According to DFT (LDA), MgZnSe2 (space group R3m) has a me* of 0.12 m_e.
At the DFT (r2SCAN) level, LuYGa2O6 (space group Imm2) (on the lattice of LuYAl2O6) shows a me* of 0.83 m_e.
At the GLLB-SC level, Ga₂AlAs₃ (space group Imm2) shows a me* of 0.08 m_e.
According to r2SCAN+D4, AgBaLaTeO6 (space group F-43m) has a me* of 0.41 m_e.